First-principles data

Compound & Symmetry & Case & Functional & Remark & Result \\
\hline
RbKO2 & C2/c & +1.5% uniaxial strain along [001] & r²SCAN & - & minimum optical phonon frequency ω_min at the Γ point (imaginary modes negative) 67.40 cm⁻¹ \\
Cu3Ti-type Cu3Sn & - & shear strain of +3% between the [010] and [100] directions & GGA-PBEsol & - & minimum optical phonon frequency ω_min at the Γ point (imaginary modes negative) 90.86 cm⁻¹ \\
tetragonal Co2FeZn & P4/mmm, no. 123 & - & GGA-PBEsol & - & minimum optical phonon frequency ω_min at the Γ point (imaginary modes negative) 95.62 cm⁻¹ \\
cubic Sr3GeO5 & P-43m, no. 215 & - & GGA-PBEsol & - & minimum optical phonon frequency ω_min at the Γ point (imaginary modes negative) 93.19 cm⁻¹; lattice thermal conductivity (κ_xx + κ_yy + κ_zz)/3 at 300 K 3.376 W/(m·K); Tr(κ_L)/3 at 300 K with zero isotopic mass variance 3.383 W/(m·K) \\
monoclinic Zr5Mo & C2/m, no. 12 & - & HSE & - & minimum optical phonon frequency ω_min at the Γ point (imaginary modes negative) -59.45 cm⁻¹ \\
tetragonal CeFe2Si2 & I4/mmm, no. 139 & - & HSE & - & minimum optical phonon frequency ω_min at the Γ point (imaginary modes negative) 131.8 cm⁻¹ \\
monoclinic Al2InGa2As5 & Cm, no. 8 & biaxial ε_∥ = +1.2%, (010) plane & GGA-PBEsol & - & minimum optical phonon frequency ω_min at the Γ point (imaginary modes negative) 52.45 cm⁻¹ \\
In2Al3As2Sb3 & R3m & -3% biaxial strain in the (0001) plane & GGA-PBEsol & - & minimum optical phonon frequency ω_min at the Γ point (imaginary modes negative) 31.68 cm⁻¹ \\
NbCdI4 & C2/m & on the lattice of VCdI4 & rVV10 & doubtful: the cells may be in different spin or electronic states, so their differences needn't come from the stated change & minimum optical phonon frequency ω_min at the Γ point (imaginary modes negative) 40.82 cm⁻¹ \\
rhombohedral barium hexafluoroiridate(IV) & R-3m, no. 166 & biaxial ε_∥ = -0.75%, (11-20) plane & GGA-PBEsol & - & minimum optical phonon frequency ω_min at the Γ point (imaginary modes negative) -31.44 cm⁻¹ \\
SnGeSi4 & P3m1 & - & PET-MAD-S 1.6 (machine-learned potential) & - & minimum optical phonon frequency ω_min at the Γ point (imaginary modes negative) 38.27 cm⁻¹ \\
tetragonal AgCuIn2S4 & I-4, no. 82 & pressure: 4 GPa & PET-MAD-S 1.6 (machine-learned potential) & - & minimum optical phonon frequency ω_min at the Γ point (imaginary modes negative) 25.95 cm⁻¹ \\